DFT results

Task: estimate the LDA+U result for cubic Mg6SiO8 in Fm-3m.
Answer: m_e* 0.39 m₀

Task: estimate the r²SCAN+SOC result for tetragonal AgInAt4 in I-4.
Answer: V/N 46 Å³/atom